Q: What does hybrid DFT (HSE06) give for hafnium-site tungsten complexed with a hydrogen interstitial in monoclinic HfO2 (charge +1, spin 1, about C1 symmetry, nucleus: Hf with 7 O at 2.04 to 2.25 Å, 3.36 Å from the atom with the most spin, the higher in isotropic coupling's size of 2 such) (remark: hardly checked against measurements for such a metal; the isotropic part lacks core polarization)?
A: The A_iso(¹⁷⁷Hf) is 9.45 MHz and the ¹⁷⁷Hf dipolar HFC A_dip (A∥ = A_iso + 2A_dip) is 0.34 MHz.